Computed values

r²SCAN+rVV10 gives K₂Sc₂PuS₆ (space group C2/m, no. 12) an electron effective mass m_e* along the b direction of 3.4 m₀ and an effective electron mass in the a direction of 11 m₀.
DFT (r2SCAN) predicts that Ca₂PdPt₃Sn₄ (space group P-4m2, no. 115) has a spectral extent of optical hyperbolicity of 0.00 eV and a mean ε2 over 800–2500 nm (interband only, no Drude term) of 39.
DFT (r2SCAN) predicts that AcMgON (space group Pca2₁, no. 29) has an electron density-of-states effective mass of 1.8 m₀, an effective conduction band density of states (300 K) of 6.2e+19 per cm³, an E_CB2 − E_CB1 of 0.45 eV, an effective mass (holes) of 0.84 m₀, a density-of-states mass m_d* for holes of 1.8 m₀ and an effective density of states in the valence band at 300 K of 5.8e+19 per cm³.
DFT (r2SCAN) predicts that ScTaSbO₆ (space group P4₂nm, no. 102) has a ħω_p (intraband, unscreened) of 1.73 eV, an energy of the lowest-lying plasmon of 1.11 eV, a photon-energy span of the clear window above the plasmon of 0.63 eV, a solar absorptivity of the opaque material of 77 %, a T_lum (film thickness 10 nm) of 68 % and a spectral extent of optical hyperbolicity of 0.00 eV.
DFT (r2SCAN) gives La₂Pt₄In₃Ge (space group P-4m2, no. 115) a calculated E_g^SOC of 0.00 eV.
DFT (r2SCAN) predicts that the 99Ru Mössbauer spectrum of LaRuPO (space group P4/nmm) has a Ru Mössbauer isomer shift with respect to ruthenium metal of -0.38 mm/s, a Mössbauer quadrupole coupling of ruthenium of 0.40 mm/s, an electric field gradient V_zz at Ru of 5.12 ×10²¹ V/m² and a Ru-site field-gradient asymmetry parameter of 0.00.
r²SCAN+U gives YMnCrO5 (space group P21/c) an electron density-of-states effective mass of 6.1 m₀, an effective conduction band density of states (300 K) of 3.8e+20 per cm³, an energy offset of the next same-spin conduction band of 0.00 eV, an exchange splitting between the conduction band minima of the two spin channels of 2.13 eV, an effective mass (holes) of 2.7 m₀ and a density-of-states mass m_d* for holes of 3.8 m₀.
DFT (r2SCAN) predicts that Ti3Nb2Rh2 (space group I4/mmm) has a D(E_F) of 0.73 per eV per atom.
DFT (r2SCAN) gives TaNiGe (space group P4/nmm) a Ta 5d projected DOS at the Fermi level (states/eV per Ta atom) of 0.73, a Ni 3d projected DOS at the Fermi level (states/eV per Ni atom) of 0.48, a Ge 4s projected DOS at the Fermi level (states/eV per Ge atom) of 0.012 and a Ge 4p projected DOS at the Fermi level (states/eV per Ge atom) of 0.083.
DFT (r2SCAN) predicts that Mg₃Pt₂ (space group P-3m1, no. 164) has a real dielectric function ε_1(633 nm) of -6.8 and an ε_2 at 633 nm of 14.
hybrid DFT (HSE06) predicts that Cs4KCr3Cl12 (space group I4/mmm) has a calculated band gap of 1.44 eV.
r²SCAN+U gives FePtSbO₆ (space group P-31c, no. 163) a size of the spin moment per iron atom with spin-orbit interaction included of 4.05 μ_B.
DFT (r2SCAN) predicts that Ba₃Pt₃Zn (space group Cmcm, no. 63) has an interband ε_2 at 3 eV of 9.6 and an interband ε_2 at 5 eV of 5.8.
DFT (r2SCAN) gives WCo3Ni4 (space group I4/mmm) a V/N of 11.2 Å^3/atom.
DFT (r2SCAN) gives WCo₂Pt (space group I-4m2, no. 119) a worst-axis resistivity scaling figure of merit ρ_0 × λ of 22.2 ×10⁻¹⁶ Ω m² and a spin polarization of the current of 0.0 %.
r²SCAN+rVV10 predicts that LiTlTcCl6 (space group P-31c) has a hole effective mass in the ab plane of 3.2 m₀ and a hole mass parallel to the c-axis of 2.2 m₀.
DFT (r2SCAN) gives Ti2Pt9Zn (space group P4/mmm) an interband ε_2 at 3 eV of 29 and an interband ε_2 at 5 eV of 6.1.
DFT (r2SCAN) predicts that trisilver phosphate (space group I-42m, no. 121) has a hole effective mass in the ab plane of 1.3 m₀ and a hole mass parallel to the c-axis of 4.5 m₀.
DFT (r2SCAN) gives CoMnTe₆ (space group R-3, no. 148) a V/N of 26.3 Å^3/atom.
r²SCAN+U predicts that Ba₂V₃F₁₂ (space group P-1, no. 2) has a G-modulus of 26.2 GPa, an E of 68.2 GPa, a lateral contraction ratio ν of 0.30, a D_calc of 4.65 g/cc, a bulk modulus of elasticity of 54.1 GPa and a universal anisotropic index of 0.78.
r²SCAN+rVV10 gives PrSI (space group R-3m) a NN Pr–S separation of 2.80 angstrom and a NN Pr–I separation of 3.36 angstrom.
r²SCAN+U gives Ag₃UCl₂F₆ (space group C2/m, no. 12) an enthalpy of formation of -2.26 eV per atom.
r²SCAN+rVV10 predicts that ordered Hg₀.₂₅Cd₀.₇₅S (space group P-43m, no. 215) has a bulk modulus K of 63 GPa.
r²SCAN+rVV10 predicts that Li₂Tl₂GeTe₄ (space group Fmm2, no. 42) has an electron effective mass m_e* along the b direction of 0.31 m₀, an electron effective mass along the c axis of 0.40 m₀ and an effective electron mass in the a direction of 0.49 m₀.